First-principles data

VReSe3Te (space group No. 6) (biaxial ε∥ = -3%, (001) plane) was studied in r²SCAN+D3(BJ), where its density of states within about 0.2 eV of the Fermi energy equals 0.306 states/eV per atom, its strain energy equals 23.97 meV atom⁻¹ and its mean in-plane stress σ∥ (positive = tensile) equals -6.223 GPa.
Within DFT-LDA, SrPt2O6 (space group No. 162) is found to have a density of states within about 0.2 eV of the Fermi energy of 1.070 states/eV per atom.
VZnGa2 (space group No. 119) (-1.2% strain applied along the [001] axis) was studied in LAK, where its density of states within about 0.2 eV of the Fermi energy equals 0.447 states/eV per atom and its mean Fermi velocity ⟨vF⟩ equals 4.149 10⁵ m/s.
Within r2SCAN meta-GGA, Ir7Mn2 (space group No. 162) (remark: not the ground state) is found to have a density of states within about 0.2 eV of the Fermi energy of 0.780 states/eV per atom, a degree of spin polarisation around EF of 23.11 % and a maximum local spin moment of 3.402 μ_B.
Co3Cu (space group No. 187) (biaxially strained by +1.6% in the (0001) plane, cell otherwise fixed) was studied in DFT (PBEsol), where its density of states within about 0.2 eV of the Fermi energy equals 1.012 states/eV per atom, its mean Fermi velocity ⟨vF⟩ equals 2.701 10⁵ m/s, its degree of spin polarisation around EF equals -65.89 %, its maximum local spin moment equals 1.589 μ_B, its strain energy equals 8.579 meV atom⁻¹ and its mean in-plane stress σ∥ (positive = tensile) equals 7.892 GPa.
B2 ZnY (space group Pm-3m) was studied in DFT-LDA, where its density of states within about 0.2 eV of the Fermi energy equals 1.167 states/eV per atom and its mean Fermi velocity ⟨vF⟩ equals 2.835 10⁵ m/s.
Within r2SCAN meta-GGA, TiNb4C4 (space group I4/m) (-2% uniaxial strain along [110]) is found to have a density of states within about 0.2 eV of the Fermi energy of 0.429 states/eV per atom, a strain energy of 6.082 meV atom⁻¹ and a σ (uniaxial, tension positive) of -8.194 GPa.
Zr2TiSe3Te3 (space group P3m1) (at 1.5 GPa) was studied in HSE03, where its density of states within about 0.2 eV of the Fermi energy equals 0.201 states/eV per atom.
Within r2SCAN meta-GGA, HfTaNbN3 (space group No. 156) is found to have a density of states within about 0.2 eV of the Fermi energy of 0.402 states/eV per atom.
Ti3AuIn2 (space group No. 123) (biaxial ε∥ = +1.5%, (001) plane) was studied in DFT (PBEsol), where its density of states within about 0.2 eV of the Fermi energy equals 0.897 states/eV per atom, its strain energy equals 3.920 meV atom⁻¹ and its mean in-plane stress σ∥ (positive = tensile) equals 2.396 GPa.
Within mBEEF, D019 WIr3 (space group P63/mmc) is found to have a density of states within about 0.2 eV of the Fermi energy of 0.513 states/eV per atom.
Within r2SCAN meta-GGA, ordered Mn2FeGe0.5Si0.5 (space group No. 115) (biaxially strained by -3.6% in the (001) plane, cell otherwise fixed) (remark: doubtful) is found to have a density of states within about 0.2 eV of the Fermi energy of 0.294 states/eV per atom, a degree of spin polarisation around EF of 90.13 % and a maximum local spin moment of 2.573 μ_B.